| Compound | System | Functional | Remark | Single-point removal energy of neutral HfCl2 with no geometry optimization [eV] |
|---|---|---|---|---|
| (-111) facet of monoclinic HfO2, bare before replacement of O by 2 Cl at 5.3 nm⁻² | recoil ejection of HfCl2 from the surface, HfCl2 kicked as a unit along the outward surface normal, shared ligands included, bound by 4 Hf-O and 2 Cl-Hf bonds, Hf 5.73 Å below the topmost atom, 1.31 nm² supercell, T = 0 K | HSE06 on r2SCAN geometries | not checked against measurements; may be of another electronic state than r2SCAN's | 17.88 |